Calculated properties

r2SCAN meta-GGA run on CrMnIrSi (chromium manganese iridium silicide) (F-43m) finished: imaginary part of the dielectric constant due to interband transitions at 0.5 eV = 3.9, imaginary part of the dielectric constant due to interband transitions at 0.75 eV = 5.3, imaginary part of the dielectric constant due to interband transitions at 1 eV = 17, imaginary part of the dielectric constant due to interband transitions at 1.25 eV = 27, imaginary part of the dielectric constant due to interband transitions at 1.5 eV = 24, imaginary part of the dielectric constant due to interband transitions at 2 eV = 17
r2SCAN meta-GGA run on Ag7Te2S2 (C2/m) finished: imaginary part of the dielectric constant due to interband transitions at 3 eV = 9.5, imaginary part of the dielectric constant due to interband transitions at 5 eV = 7.3
r2SCAN+rVV10 run on La4SbTeSe2 (Imma) finished: imaginary part of the dielectric constant due to interband transitions at 0.5 eV = 35, imaginary part of the dielectric constant due to interband transitions at 0.75 eV = 12, imaginary part of the dielectric constant due to interband transitions at 1 eV = 6.6, imaginary part of the dielectric constant due to interband transitions at 1.25 eV = 3.5, imaginary part of the dielectric constant due to interband transitions at 1.5 eV = 2.7, imaginary part of the dielectric constant due to interband transitions at 2 eV = 3.6
r2SCAN meta-GGA run on Sr2Ir2AlSi (strontium iridium aluminum silicide) (P4mm) finished: imaginary part of the dielectric constant due to interband transitions at 0.5 eV = 1.4, imaginary part of the dielectric constant due to interband transitions at 0.75 eV = 4.4, imaginary part of the dielectric constant due to interband transitions at 1 eV = 32, imaginary part of the dielectric constant due to interband transitions at 1.25 eV = 26, imaginary part of the dielectric constant due to interband transitions at 1.5 eV = 18, imaginary part of the dielectric constant due to interband transitions at 2 eV = 12
r2SCAN meta-GGA run on Sr2RuRhGe2 (strontium ruthenium rhodium germanide) (P-4m2) finished: imaginary part of the dielectric constant due to interband transitions at 3 eV = 9.5, imaginary part of the dielectric constant due to interband transitions at 5 eV = 5.8
r2SCAN meta-GGA run on Pd-Au-Al compound PdAu2Al2 (Cmc21) finished: imaginary part of the dielectric constant due to interband transitions at 3 eV = 11, imaginary part of the dielectric constant due to interband transitions at 5 eV = 5.3
r2SCAN meta-GGA run on FePd2Pt (P4/mmm) finished: imaginary part of the dielectric constant due to interband transitions at 0.5 eV = 49, imaginary part of the dielectric constant due to interband transitions at 0.75 eV = 44, imaginary part of the dielectric constant due to interband transitions at 1 eV = 46, imaginary part of the dielectric constant due to interband transitions at 1.25 eV = 36, imaginary part of the dielectric constant due to interband transitions at 1.5 eV = 34, imaginary part of the dielectric constant due to interband transitions at 2 eV = 24
r2SCAN meta-GGA run on ScYCS (R3m) finished: imaginary part of the dielectric constant due to interband transitions at 0.5 eV = 0.79, imaginary part of the dielectric constant due to interband transitions at 0.75 eV = 5.1, imaginary part of the dielectric constant due to interband transitions at 1 eV = 7.3, imaginary part of the dielectric constant due to interband transitions at 1.25 eV = 7.1, imaginary part of the dielectric constant due to interband transitions at 1.5 eV = 7.0, imaginary part of the dielectric constant due to interband transitions at 2 eV = 8.5
r2SCAN meta-GGA run on Lu-Cd compound LuCd2 (P6/mmm) finished: imaginary part of the dielectric constant due to interband transitions at 3 eV = 11, imaginary part of the dielectric constant due to interband transitions at 5 eV = 6.3
r2SCAN meta-GGA run on Nb6InTe3Se5 (P-6) finished: imaginary part of the dielectric constant due to interband transitions at 3 eV = 14, imaginary part of the dielectric constant due to interband transitions at 5 eV = 13
r2SCAN meta-GGA run on Pd8Pt2In (C2/m) finished: imaginary part of the dielectric constant due to interband transitions at 3 eV = 10, imaginary part of the dielectric constant due to interband transitions at 5 eV = 4.9
r2SCAN meta-GGA run on MgScTa2N4 (P2/m) finished: imaginary part of the dielectric constant due to interband transitions at 3 eV = 4.2, imaginary part of the dielectric constant due to interband transitions at 5 eV = 2.6